Formula	System	Functional	Length of the new Si-N bond in the product [Å]
Si(100)-(2×1), with one H on each dimer atom	reaction Si-H* + SiH2(NEt2)2 → Si-NEt2* + SiH3(NEt2) (ligand's swap with surface hydrogen), 1.18 nm² cell	r2SCAN+rVV10	1.72